Simulation summary

TlMnCrI₆ [No. 149] was studied in r2SCAN+U+rVV10, where its electron effective mass m* equals 1.10 m_0.
Eu₂GeRuO₈ [No. 1] was studied in r2SCAN, where its electron effective mass m* equals 39.00 m_0.